DFT results

Calculations on a two-dimensional structure of ordered AlSe0.5S0.5 (+2% biaxial strain in its plane) with PBE yield a nearest-neighbor distance averaged over all atoms of 2.422 Å, an out-of-plane distance between the outermost atoms of 4.751 Å, a minimum distance from Al to its nearest neighbors of 2.379 Å and a d_max from Al to its first coordination shell of 2.589 Å.

With r2SCAN, we obtain for Sn5Si7 (Cm) (+2% biaxial strain in the (001) plane, other dimensions held) a nearest-neighbor distance averaged over all atoms of 2.511 Å, a minimum distance from Si to its nearest neighbors of 2.388 Å and a d_max from Si to its first coordination shell of 2.666 Å.

Calculations on rhombohedral Li2MgMn3O8 (R-3m, no. 166) (+2.4% uniaxial strain along [0001], other dimensions held) with PBEsol yield a nearest-neighbor distance averaged over all atoms of 1.915 Å, a minimum distance from Mn to its nearest neighbors of 1.895 Å and a d_max from Mn to its first coordination shell of 1.935 Å.

With PBEsol, we obtain for a two-dimensional structure of CrPSe4 (-1.2% biaxial strain in its plane) a nearest-neighbor distance averaged over all atoms of 2.262 Å, an out-of-plane distance between the outermost atoms of 3.873 Å, a minimum distance from Se to its nearest neighbors of 2.192 Å and a d_max from Se to its first coordination shell of 2.516 Å.

Calculations on trigonal AlGe2SbSe5 (P3m1, no. 156) (+1.6% biaxial strain in the (0001) plane, other dimensions held) with rev-vdW-DF2 yield a nearest-neighbor distance averaged over all atoms of 2.736 Å, a minimum distance from Ge to its nearest neighbors of 2.772 Å and a d_max from Ge to its first coordination shell of 2.877 Å.

Calculations on rhombohedral CrF12HfZr2 (R-3m, no. 166) (+3.6% biaxial strain in the (0001) plane, other dimensions held) with PBEsol yield a nearest-neighbor distance averaged over all atoms of 2.031 Å, a minimum distance from Cr to its nearest neighbors of 2.288 Å and a d_max from Cr to its first coordination shell of 2.288 Å.

With PBEsol, we obtain for tetragonal ordered Zr0.5Ti0.5N (P4/mmm, no. 123) (+1% biaxial strain in the (110) plane, other dimensions held) a nearest-neighbor distance averaged over all atoms of 2.206 Å, a minimum distance from Zr to its nearest neighbors of 2.206 Å and a d_max from Zr to its first coordination shell of 2.228 Å.

With r2SCAN, we obtain for fluorite-type lutetium dihydride (-3% biaxial strain in the (001) plane, other dimensions held) a nearest-neighbor distance averaged over all atoms of 2.124 Å, a minimum distance from H to its nearest neighbors of 2.124 Å and a d_max from H to its first coordination shell of 2.124 Å.

Calculations on CaHg2P2 (I4/mmm) (on the lattice of CaHg2As2) with PBE+D3(BJ) yield a nearest-neighbor distance averaged over all atoms of 2.611 Å and a mean first-shell distance ⟨R⟩ for the P site of 2.121 Å.

Calculations on Sc3In2N5 (I4/mmm) (-3% biaxial strain in the (001) plane, other dimensions held) with PBEsol yield a nearest-neighbor distance averaged over all atoms of 2.197 Å, a minimum distance from Sc to its nearest neighbors of 2.181 Å and a d_max from Sc to its first coordination shell of 2.291 Å.

Calculations on orthorhombic barium zirconate (Cmmm, no. 65) (on the lattice of PbZrO3) with PBE yield a nearest-neighbor distance averaged over all atoms of 2.269 Å and an average distance from the Ba site to its 5 nearest neighbors of 2.962 Å.

Calculations on cubic Cd2O6SiTi (Fm-3m, no. 225) (on the lattice of Ca2TiSiO6) with r2SCAN yield a nearest-neighbor distance averaged over all atoms of 1.958 Å and an average distance from the Cd site to its 12 nearest neighbors of 2.622 Å.

Calculations on tetragonal CoMnO6Sr2 (P4/mmm, no. 123) (-1.5% biaxial strain in the (110) plane, other dimensions held) with PBE yield a nearest-neighbor distance averaged over all atoms of 2.043 Å, a minimum distance from O to its nearest neighbors of 1.889 Å and a d_max from O to its first coordination shell of 1.940 Å.

Calculations on VSn3S4Se4 (P-3m1) (-3% uniaxial strain along [1-100], other dimensions held) with PBE+D3(BJ) yield a nearest-neighbor distance averaged over all atoms of 2.555 Å, a minimum distance from S to its nearest neighbors of 2.541 Å and a d_max from S to its first coordination shell of 2.574 Å.

With PBE, we obtain for orthorhombic GeO6Si2 (C222, no. 21) (+1.5% uniaxial strain along [010], other dimensions held) a nearest-neighbor distance averaged over all atoms of 1.652 Å, a minimum distance from O to its nearest neighbors of 1.634 Å and a d_max from O to its first coordination shell of 1.765 Å.

With PBEsol, we obtain for monoclinic B8CrW (C2/m, no. 12) (+2.4% biaxial strain in the (010) plane, other dimensions held) a nearest-neighbor distance averaged over all atoms of 1.876 Å, a minimum distance from B to its nearest neighbors of 1.782 Å and a d_max from B to its first coordination shell of 2.336 Å.

With PBEsol, we obtain for tetragonal HfO6Pb2Ta (P4/mmm, no. 123) (+1% biaxial strain in the (001) plane, other dimensions held) a nearest-neighbor distance averaged over all atoms of 2.201 Å, a minimum distance from O to its nearest neighbors of 1.986 Å and a d_max from O to its first coordination shell of 2.086 Å.

With r2SCAN, we obtain for tetragonal NNb2Si (P4/mmm, no. 123) (+0.75% shear strain between [110] and [001]) a nearest-neighbor distance averaged over all atoms of 2.390 Å, a minimum distance from Si to its nearest neighbors of 2.390 Å and a d_max from Si to its first coordination shell of 2.430 Å.

With PBE, we obtain for InGaO3 (R-3) (+2.25% shear strain between [1-100] and [11-20]) a nearest-neighbor distance averaged over all atoms of 2.006 Å, a minimum distance from Ga to its nearest neighbors of 1.969 Å and a d_max from Ga to its first coordination shell of 2.106 Å.

With r2SCAN, we obtain for tetragonal ordered Ta0.5Nb0.5Ru3 (P4/mmm, no. 123) (+2.4% shear strain between [001] and [110]) a nearest-neighbor distance averaged over all atoms of 2.717 Å, a minimum distance from Nb to its nearest neighbors of 2.718 Å and a d_max from Nb to its first coordination shell of 2.765 Å.

Calculations on monoclinic Ca2HfO6Ru (C2/m, no. 12) (on the lattice of Sr2HfRuO6) with PBE yield a nearest-neighbor distance averaged over all atoms of 2.127 Å and an average distance from the Ca site to its 12 nearest neighbors of 2.877 Å.

With r2SCAN, we obtain for cubic AgLiMg2 (Fm-3m, no. 225) (+1.5% uniaxial strain along [111], other dimensions held) a nearest-neighbor distance averaged over all atoms of 2.873 Å, a minimum distance from Mg to its nearest neighbors of 2.873 Å and a d_max from Mg to its first coordination shell of 2.913 Å.

Calculations on trigonal ordered In0.5Ga0.5Se0.75Te0.25 (P3m1, no. 156) (+1.5% biaxial strain in the (0001) plane, other dimensions held) with PBE+D3(BJ) yield a nearest-neighbor distance averaged over all atoms of 2.620 Å, a minimum distance from Te to its nearest neighbors of 2.799 Å and a d_max from Te to its first coordination shell of 2.799 Å.

Calculations on monoclinic AuCoNi2Si4 (Pm, no. 6) (-3% biaxial strain in the (001) plane, other dimensions held) with PBEsol yield a nearest-neighbor distance averaged over all atoms of 2.257 Å, a minimum distance from Au to its nearest neighbors of 2.369 Å and a d_max from Au to its first coordination shell of 2.720 Å.